Computed values

r2SCAN on HSE06 geometries run on rutile GeO2 (space group P42/mnm), Ru on Ge's site, charge +1, spin 3/2, about D2h symmetry, nucleus: Ge with 6 O at 1.85 to 1.91 Å, 2.93 Å from the atom with the most spin, mean of 2 alike (remark: the isotropic part lacks core polarization) finished: isotropic component of the germanium-73 hyperfine tensor = -8.07 MHz, ⁷³Ge axial hyperfine parameter b (defined by A∥ = a + 2b) = -0.40 MHz
PBEsol on HSE06 geometries run on zinc-blende SiGe (space group F-43m), Ni on Si's site, an ordered alloy, charge +1, spin 1/2, about C3v symmetry, nucleus: Ge with 4 Si at 2.40 Å, 6.04 Å from the atom with the most spin, mean of 3 alike (remark: sensitive to the k-mesh; the isotropic part lacks core polarization) finished: isotropic component of the germanium-73 hyperfine tensor = -5.06 MHz, ⁷³Ge axial hyperfine parameter b (defined by A∥ = a + 2b) = -1.53 MHz